formula & space group & case & functional & remark & result \\
\hline
Ta5NbN3 & Cm & +2% biaxial strain in the (001) plane & r²SCAN & doubtful & E$_{strain}$ 16.82 meV per atom \\
BaSrTi2O6 & R3m & +2% biaxial strain in the (0001) plane & PBEsol+SOC & - & E$_{strain}$ 9.978 meV per atom; half-trace of the in-plane stress tensor (compression negative) 6.282 GPa \\
ordered Hf$_{0.5}$Zr$_{0.5}$Si & #14 & +1.5% uniaxial strain along [001] & PET-MAD-S 1.6 (machine-learned potential) & - & E$_{strain}$ 2.478 meV per atom; applied uniaxial stress (σ > 0 for tension) 3.028 GPa \\
Cu$_2$NiSn intermetallic & #38 & -2.4% uniaxial strain along [010] & SevenNet-0 (machine-learned potential) & - & E$_{strain}$ 2.052 meV per atom; applied uniaxial stress (σ > 0 for tension) -2.043 GPa \\
Nb$_2$CN & #166 & +1.2% biaxial strain in the (0001) plane & SevenNet-l3i5 (machine-learned potential) & - & E$_{strain}$ 3.547 meV per atom; half-trace of the in-plane stress tensor (compression negative) 4.178 GPa \\
barium strontium cadmium silicide (BaSrCd$_4$Si$_4$) & #8 & +1% biaxial strain in the (001) plane & PET-OMat-S (machine-learned potential) & - & E$_{strain}$ 1.404 meV per atom; half-trace of the in-plane stress tensor (compression negative) 0.938 GPa \\
B1 silver fluoride & - & -2.4% uniaxial strain along [001] & optB88-vdW & - & E$_{strain}$ 1.222 meV per atom; applied uniaxial stress (σ > 0 for tension) -1.148 GPa \\
ordered Sn$_{0.4}$Ge$_{0.6}$Se & #12 & -1% biaxial strain in the (001) plane & PET-OMAD-S (machine-learned potential) & - & E$_{strain}$ 1.447 meV per atom; half-trace of the in-plane stress tensor (compression negative) -0.955 GPa \\